| compound | symmetry | case | functional | remark | result |
|---|---|---|---|---|---|
| F on O's site in amorphous InGaZnO4 of low density (5.53 g/cm³) | - | at an O site originally bonded to Ga at 1.90 Å, Zn at 2.02 Å, In at 2.11 Å, Zn at 2.12 Å | HISS | a learned potential made the glass; not checked against measurements; one site in one model; one of its charges may have a lower form; the ion has left its site, so it's more like an interstitial near a neutral vacancy; it settled at another place or with other bonds; includes a lasting rearrangement of the glass | trap depth Ec − Et (+/-) -0.28 eV |
| substitutional nitrogen impurity (N_O) in an amorphous oxide of Ga and Zn in the atomic ratio 2:1 | - | at an O site with original bond lengths of 1.80 and 1.84 Å (Ga–O) and 2.13 Å (Zn–O) | HSE06 (relaxed in HSE06) | a learned potential made the glass; not checked against measurements, and a related check on crystals missed; the RPA puts such levels lower in energy; one site in one model | trap depth Ec − Et (+/-) 1.37 eV |
| interstitial H in amorphous In2O3 (in cells of 150 atoms) | - | 150-atom supercell, sample 2 | HISS | a learned potential made the glass; not checked against measurements | (+1/-1) transition level below the conduction band minimum (most stable site for each charge state, hydride only for charge -1) -1.13 eV; energy of the conduction band minimum relative to the (+1/-1) transition level, between each charge state's most favourable site -1.05 eV |
| molybdenite (MoS2) | P63/mmc | sodium substituting for molybdenum (NaMo) | DD-RSH-CAM | a lower state may be missing | trap depth Ec − Et (-/2-) 0.49 eV |